Calculated properties

Compound & Space group & Method & Spin magnetisation [T] \\
\hline
Y12Co6Cu & Im-3 & r2SCAN with spin–orbit coupling & 0.07 \\